DFT results

CsRb2Au3Br6 (C2/m), on the lattice of CsK2Au3Br6
functional: HSE06
theoretical min. direct gap: 4.580 eV

Pb5Ge2S5Se2 (R3m, #160)
functional: GW (G₀W₀@r2SCAN)
theoretical min. direct gap: 0.623 eV

zinc-blende BeO, at 4 GPa
functional: B3PW91
theoretical min. direct gap: 9.985 eV
observed: BeO (P63mc) at ambient pressure: band gap = 10.6 eV

CsLi2As (Pmmn, #59), on the lattice of CsLi2Sb
functional: HSE06
theoretical min. direct gap: 1.110 eV

Si2CN4 (Aea2, #41)
functional: HSE06
theoretical min. direct gap: 5.826 eV

Cs2Li4AsSb (Pmm2, #25)
functional: DD-r2SCANH
theoretical min. direct gap: 1.822 eV

La3TaO7 (C2221, #20)
functional: DD-PBE0
theoretical min. direct gap: 5.891 eV
observed: La3TaO7 (orthorhombic weberite, Cmcm): band gap = 4.6 eV

CaO (P63/mmc)
functional: HISS
theoretical min. direct gap: 5.949 eV
observed: CaO (phase not stated): smallest direct gap = 6.88 eV (2 K, at X)